DFT results

## zinc-blende GaSb in F-43m
PET-OMat-S+D3(BJ) (machine-learned potential) results
Vickers hardness (empirical estimate): 4.643 GPa
longitudinal speed of sound in a polycrystal: 4.029 km/s
transverse speed of sound in a polycrystal: 2.360 km/s
elastic Debye temperature: 254.1 K
measured: Knoop hardness 448 kgf/mm² (zincblende, 300 K), longitudinal speed of sound 4.3 km/s, transverse speed of sound 2.52 km/s, Debye temperature 266 K